DFT results

Co(CO)3(NO)* on CoSi2(111) (Si-terminated) with 5.4 I per nm² pre-adsorbed, simulation cell of 1.12 nm² in the surface plane / RPBE//rev-vdW-DF2 (remark: the same calculation in rev-vdW-DF2 missed its lab check on clean surfaces) / adsorption energy (negative if bound) 0.42 eV / change in adsorption energy from the clean surface (positive if weaker) 0.21 eV
Al(CH3CH(CH2)CH3)2(MeCp) adsorbed on Al-terminated D023-ZrAl3(110) / r²SCAN+rVV10//rev-vdW-DF2 (remark: the same calculation in rev-vdW-DF2 missed its lab check) / adsorption energy (negative if bound) -1.35 eV / formation energy (against Al(s), CH4(g) and H2(g)) 11.49 eV
SiH3N(CH3)2 adsorbed on Ni-terminated δ-Ni2Si(100) (axes b < a < c) precovered with 13.4 Si per nm², 1.05 nm² cell / optB88-vdW//rev-vdW-DF2 (remark: the same calculation in rev-vdW-DF2 missed its lab check on clean surfaces; the surface itself rearranges) / adsorption energy (negative if bound) -0.96 eV
GaMe3 adsorbed on hydroxylated MgO(111), with 13.1 bridging OH per nm², coverage 1.09 per nm², intact / HSE06-D3//r²SCAN+rVV10 (remark: not checked against measurements) / adsorption energy (negative if bound) -1.25 eV
HCOOH adsorbed on the Mo(110) surface precovered with 2.7 × 10^14 N(CH3)2/cm², simulation cell of 1.12 nm² in the surface plane / optB88-vdW//rev-vdW-DF2 (remark: the same calculation in rev-vdW-DF2 missed its lab check on clean surfaces) / adsorption energy (negative if bound) -1.62 eV / change in adsorption energy from the clean surface (positive if weaker) 0.10 eV
chd adsorbed on Ru(0001) precovered with 2.9 PF3 per nm², 1.02 nm² cell, chd: 1,3-cyclohexadiene / RPBE//rev-vdW-DF2 (remark: the same calculation in rev-vdW-DF2 missed its lab check on clean surfaces) / adsorption energy (negative if bound) -0.20 eV / change in adsorption energy from the clean surface (positive if weaker) 0.52 eV
SiH2I2 on fluorinated anatase TiO2(101), 5.2 terminal + 5.2 bridging F per nm², non-dissociative adsorption, θ = 0.86 nm⁻² / rev-vdW-DF2//r²SCAN+rVV10 (remark: not checked against measurements; at best metastable, as a reacted form is lower in r2SCAN+rVV10) / adsorption energy (negative if bound) -0.34 eV
SiH3CH3 adsorbed at 6.5 CH3 nm⁻² precoverage on the Si-terminated tetragonal MoSi2(112) surface, simulation cell of 1.24 nm² in the surface plane / rev-vdW-DF2 (remark: this method missed its lab check on clean surfaces; the surface itself rearranges; the layer rearranges into a lower form than its reference; may include a further rebuilding of the surface) / adsorption energy (negative if bound) -0.24 eV / change in adsorption energy from the clean surface (positive if weaker) 0.08 eV
SiCl4 on Si-terminated IrSi(011) (cell axes b < a < c) pre-covered with 5.1 F/nm², simulation cell of 1.57 nm² in the surface plane / optB88-vdW//rev-vdW-DF2 (remark: the same calculation in rev-vdW-DF2 missed its lab check on clean surfaces) / adsorption energy (negative if bound) -0.63 eV / change in adsorption energy from the clean surface (positive if weaker) -0.08 eV
C2H4 adsorbed on Rh(100) / RPBE//rev-vdW-DF2 (remark: the same calculation in rev-vdW-DF2 missed its lab check) / adsorption energy (negative if bound) -0.66 eV / formation energy (against CH4(g) and H2(g)) 1.76 eV
MeOH adsorbed on hydroxylated monoclinic ZrO2(001), with 7.5 bridging OH per nm², coverage 0.93 per nm², intact / RPBE-D3//r²SCAN+rVV10 (remark: not checked against measurements) / adsorption energy (negative if bound) -0.81 eV
O2 adsorbed on α-quartz SiO2(10-10) with 7.6 vicinal silanols per nm², coverage 0.76 per nm², intact / HSE06-D3//r²SCAN+rVV10 (remark: the same calculation in r2SCAN+rVV10 missed its lab check) / adsorption energy (negative if bound) -0.09 eV
SiH2(NEt2)2 adsorbed on 4H-SiC(0001), with one H on each top Si atom, coverage 0.64 per nm², intact / RPBE-D3//r²SCAN+rVV10 (remark: not checked against measurements) / adsorption energy (negative if bound) -0.52 eV
Al(acac)Cl2 adsorbed on Al/Cu-terminated θ-CuAl2(101), acac: acetylacetonate / r²SCAN+rVV10//rev-vdW-DF2 (remark: the same calculation in rev-vdW-DF2 missed its lab check; some starts fell apart, so it may be short-lived) / adsorption energy (negative if bound) -1.22 eV / formation energy (against Al(s), CH4(g), H2O(g), HCl(g) and H2(g)) 0.34 eV
adsorbed Si2H6 on Si(111):CH3 with every surface Si site bearing one CH3, non-dissociative adsorption, θ = 0.87 nm⁻² / RPBE-D3//r²SCAN+rVV10 (remark: not checked against measurements) / adsorption energy (negative if bound) -0.22 eV
Al(C2H5)Cl2 adsorbate on Al/Cu-terminated η2-CuAl(001) slab (axes b < c < a) / optB88-vdW//rev-vdW-DF2 (remark: the same calculation in rev-vdW-DF2 missed its lab check) / adsorption energy (negative if bound) -2.22 eV / formation energy (against Al(s), CH4(g), HCl(g) and H2(g)) -3.23 eV
Si-terminated HfSi(210) slab with SiBr3Cl adsorbed (bulk axes b < c < a) / optB88-vdW//rev-vdW-DF2 (remark: the same calculation in rev-vdW-DF2 missed its lab check) / adsorption energy (negative if bound) -0.97 eV / formation energy (against HCl(g), SiH4(g), HBr(g) and H2(g)) -4.09 eV
adsorbed SiH2Cl2 on a bare monoclinic WO3 (001) surface, non-dissociative adsorption, θ = 0.92 nm⁻² / rev-vdW-DF2//r²SCAN+rVV10 (remark: not checked against measurements; at best metastable, as a reacted form is lower in r2SCAN+rVV10) / adsorption energy (negative if bound) -0.49 eV
hydroxylated β-Ga2O3(010) (5.8 terminal + 5.8 bridging OH per nm²) with adsorbed N2, non-dissociative adsorption, θ = 0.73 nm⁻² / rev-vdW-DF2//r²SCAN+rVV10 (remark: not checked against measurements) / adsorption energy (negative if bound) -0.15 eV
SiH4 adsorbed on Ni/Si-terminated NiSi(111) precovered with 2.6 PF3 per nm², 1.16 nm² cell / rev-vdW-DF2 (remark: this method missed its lab check on clean surfaces) / adsorption energy (negative if bound) -0.30 eV / change in adsorption energy from the clean surface (positive if weaker) -0.03 eV
CoCp2 adsorbed on Co/Si-terminated CoSi(100) precovered with 10.2 H per nm², 1.56 nm² cell / rev-vdW-DF2 (remark: this method missed its lab check on clean surfaces; includes a transfer of charge that depends on the cell, and is probably overstated) / adsorption energy (negative if bound) -1.22 eV
Si2Cl6 adsorbed on Si-terminated PtSi(011) (axes b < a < c) precovered with 3.8 CH3 per nm², simulation cell of 1.58 nm² in the surface plane / optB88-vdW//rev-vdW-DF2 (remark: the same calculation in rev-vdW-DF2 missed its lab check on clean surfaces) / adsorption energy (negative if bound) -0.79 eV / change in adsorption energy from the clean surface (positive if weaker) -0.12 eV
Al(CH3)2Cl adsorbed on the mixed aluminum/iridium-terminated (110) face of IrAl already covered with 7.8 chlorine atoms per square nanometer, simulation cell of 1.02 nm² in the surface plane / optB88-vdW//rev-vdW-DF2 (remark: the same calculation in rev-vdW-DF2 missed its lab check on clean surfaces; the surface itself rearranges; the layer rearranges into a higher form than its reference, and a lower one may exist; an adsorbed state may be short-lived; it may split as it lands) / adsorption energy (negative if bound) 1.06 eV / change in adsorption energy from the clean surface (positive if weaker) 2.92 eV
AlHF2(ads) on NiAl(100) with Al termination / r²SCAN+rVV10//rev-vdW-DF2 (remark: the same calculation in rev-vdW-DF2 missed its lab check) / adsorption energy (negative if bound) -2.89 eV / formation energy (against Al(s), HF(g) and H2(g)) -5.06 eV